Computed values

Calculations on rhombohedral In2PSb (R3m, no. 160) with DFT (PBEsol) yield a lattice constant a of 4.366 Å, a lattice constant c of 21.52 Å, a density of 5.363 g/cm³ and a mean distance to the nearest neighbour of 2.613 Å. With PBE+D3(BJ), we obtain for orthorhombic CdSnZn2O4 (Imm2, no. 44) a lattice constant a of 5.659 Å, a lattice constant b of 5.708 Å, a lattice constant c of 7.805 Å, a density of 5.611 g/cm³, a mean distance to the nearest neighbour of 2.070 Å and a shortest distance from O to its first shell of neighbours of 2.009 Å.